DFT results

Compound  Space group  Method  Excess enthalpy over a mechanical mixture of C2/c BaSe<sub>2</sub> and C2/c BaS<sub>2</sub> [meV per atom]
Ba2Se3S  Pc  WC  13.97